DFT results

[LDA] layered hexagonal (held flat) AlN with Gd on 25% of the cation sites, stress-free, one quasi-random Al36Gd12N48 cell (remark: not checked against measurements): energy relative to the wurtzite phase = 234.1 meV per formula unit